1. TiRu in Pm-3m, Nb dopant on a Ti site (Nb_Ti), rich limits from the elemental reference phases or the onset of spontaneous vacancy formation, neglecting secondary compound phases: RPBE on r2SCAN geometries (remark: not checked against measurements) heat of solution of bulk niobium at the Ru-rich limit -0.58 eV, heat of solution of bulk niobium at the Ti-rich limit 0.90 eV
2. AlTi₂C in P6₃/mmc, Re dopant on an Al site (Re_Al): RPBE on r2SCAN geometries (remark: not checked against measurements) dissolution energy of Re with elemental bulk Re and Al as reference states 2.02 eV